{"compound": "Mn2CoSi3", "space_group": "P212121", "method": "r2SCAN", "average volume per atom [Å^3/atom]": 11.3}
{"compound": "rhombohedral Fe₆TeO₁₂", "space_group": "No. 148", "method": "HSE06", "computed lowest direct bandgap [eV]": 3.36}
{"compound": "hexagonal Pd₃Sc₂S₆", "space_group": "No. 194", "method": "rev-vdW-DF2", "average volume per atom [Å^3/atom]": 21.9}
{"compound": "tetragonal CaFe₂Si₂", "space_group": "No. 139", "system": "double counting: fixed, bands: r2scan, kelvin: 600", "method": "r2SCAN+DMFT at 600 K with a fixed double counting", "proportion of states on the magnetic ions at the poorer edge of the DMFT band gap, defined as 0 if the gap is absent or set by a broad band [%]": 0.00}
{"compound": "VCrGe2", "space_group": "P21/c", "method": "r2SCAN", "magnetic moment per atom [Bohr magnetons per atom]": 0.00}
{"compound": "tetragonal VMnC", "space_group": "No. 129", "system": "double counting: fixed, bands: pbesol, kelvin: 600", "method": "PBEsol+DMFT at 600 K with a fixed double counting, paramagnetic", "DMFT-calculated electronic gap of the paramagnet [eV]": 0.0, "max. long-lived local moment mz (DMFT, PM phase) [μ_B]": 2.57, "maximum DMFT instantaneous local moment √⟨m_z²⟩ [μ_B]": 3.08}
{"compound": "monoclinic Ca₂FeNbO₆", "space_group": "No. 15", "method": "HSE06", "computed lowest direct bandgap [eV]": 2.94}
{"compound": "orthorhombic BaLaMnF₇", "space_group": "No. 19", "method": "r2SCAN+U", "calculated density [g/cm^3]": 5.08, "E_hull (compound itself excluded from the hull) [meV/atom]": 71}
{"compound": "alpha-P₃N₅(100) surface", "space_group": "No. 15", "method": "r2SCAN", "specific surface energy [J/m^2]": 0.92}
{"compound": "orthorhombic UTi(012) surface", "space_group": "No. 51", "method": "PBEsol", "specific surface energy [J/m^2]": 2.43}
{"compound": "rhombohedral Y₂Ti₃Ni", "space_group": "No. 166", "system": "double counting: fixed, bands: pbesol, kelvin: 600", "method": "PBEsol+DMFT at 600 K with a fixed double counting, paramagnetic", "DMFT-calculated electronic gap of the paramagnet [eV]": 0.0, "DMFT quasiparticle mass enhancement m*/mb": 1.20, "DMFT-calculated electronic heat capacity coefficient per f.u. [mJ/(mol K²)]": 35.7, "max. long-lived local moment mz (DMFT, PM phase) [μ_B]": 0.30, "maximum DMFT instantaneous local moment √⟨m_z²⟩ [μ_B]": 1.69}
{"compound": "Be3WMo2N6", "space_group": "Cm", "method": "AFQMC on cohesion (against r2SCAN)", "AFQMC correction to the cohesive energy [eV atom⁻¹]": 0.17}
{"compound": "trigonal Fe₂Co₃Sn", "space_group": "No. 164", "system": "double counting: fixed, bands: pbesol, kelvin: 600", "method": "PBEsol+DMFT at 600 K with a fixed double counting", "proportion of states on the magnetic ions at the poorer edge of the DMFT band gap, defined as 0 if the gap is absent or set by a broad band [%]": 0.00, "mean persistent Fe moment (DMFT) [μ_B]": 2.60}
{"compound": "LaRh2Al4Si2", "space_group": "P4/mmm", "method": "a learned potential, on a structure that the potential relaxed and DFT didn't", "V_MLIP (MLIP-relaxed geometry, not DFT-relaxed) [Å^3/atom]": 16.41, "MLFF formation energy E_form of the MLFF-optimised structure without DFT re-optimisation [eV atom⁻¹]": -0.755, "ML-potential decomposition energy (negative if stable, structure relaxed by the potential and not by DFT) [meV/atom]": 53}
{"compound": "monoclinic AgNbSiS₄", "space_group": "No. 14", "method": "r2SCAN+rVV10", "calculated density [g/cm^3]": 3.72, "E_hull (compound itself excluded from the hull) [meV/atom]": 46, "cohesive energy [eV atom⁻¹]": 4.69, "DOS(EF) [per eV per atom]": 0.26}
{"compound": "monoclinic Mn₂IF₃", "space_group": "No. 7", "method": "r2SCAN+U", "enthalpy of formation [eV atom⁻¹]": -2.35}
{"compound": "orthorhombic AlOBr(010) surface", "space_group": "No. 29", "method": "r2SCAN+rVV10", "specific surface energy [J/m^2]": 0.11}
{"compound": "triclinic Ba₆Lu₄O₁₀(O₂)₃", "space_group": "No. 2", "method": "r2SCAN", "remark": "the magnetic order is undecided", "maximum local moment m_max [μ_B]": 0.32, "saturation magnetic polarisation Js [T]": 0.05, "energy of the lowest non-ferromagnetic order relative to the ferromagnetic state [meV per magnetic atom]": 0.0}
{"compound": "cubic ordered Hf₀.₅Zr₀.₅Cr₂", "space_group": "No. 216", "method": "PBEsol", "magnetic moment per atom [Bohr magnetons per atom]": 0.00}
{"compound": "monoclinic Ag₂CuO(SeO₃)", "space_group": "No. 11", "method": "r2SCAN+rVV10", "average volume per atom [Å^3/atom]": 13.4}
{"compound": "Mn2FeRuO6", "space_group": "Ibca", "method": "r2SCAN+U", "enthalpy of formation [eV atom⁻¹]": -1.70}
{"compound": "rhombohedral Ca₃IrO₆", "space_group": "No. 148", "method": "r2SCAN", "net magnetic moment per magnetic atom with unconstrained spin directions [μ_B]": 0.00}
{"compound": "hexagonal LaFe₄Si₂", "space_group": "No. 194", "method": "PET-OMat, harmonic, on a structure that the potential relaxed and DFT didn't", "minimum optical mode frequency at Γ from a machine-learning force field (MLFF, imaginary modes negative) [cm-1]": 63, "MLIP highest zone-center phonon frequency without the non-analytical correction [cm-1]": 336, "phonon ω_min over cell-doubling q (ML potential, < 0 if imaginary) [cm-1]": 34, "wavenumber of the largest imaginary mode from a machine-learned force field (written as negative, 0 if absent) [cm-1]": 0, "upper limit of the phonon spectrum predicted by an ML potential [cm-1]": 345, "average vibrational frequency calculated with a machine-learned force field [cm-1]": 218}
{"compound": "cubic ZnTi₂Se₄", "space_group": "No. 227", "method": "r2SCAN", "shear modulus μ [GPa]": 32, "elastic modulus [GPa]": 84}